1. Sc3PdPt2 (P-3m1): r2SCAN maximum ρλ over the transport axes 9.69 ×10⁻¹⁶ Ω m²
2. LiCeIn2Cl6 (C2/m, monoclinic): r²SCAN+U E_form -1.84 eV/atom